DFT (r2SCAN) run on orthorhombic Cs2PtCl3F3 (Fmm2, no. 42) finished: formation energy per atom = -1.93 eV atom⁻¹
DFT (PBE) run on rhombohedral ScBi2AlO6 (R3, no. 146) finished: formation energy per atom = -2.23 eV atom⁻¹
rSCAN run on monoclinic CSi7 (Pm, no. 6) (remark: doubtful: it includes the strain energy of another functional's geometry) finished: formation energy per atom = 0.16 eV atom⁻¹
PET-MAD-S 1.6+D3(BJ) (machine-learned potential) run on cubic ordered Cd0.75Zn0.25Te (P-43m, no. 215) finished: formation energy per atom = -0.54 eV atom⁻¹